Calculated properties

Si–Si dimer with HO– on the left atom and –H on the right under +1.5% applied strain by r2SCAN ΔSCF with a full core hole → left-atom Si 2p core level shift 0.79 eV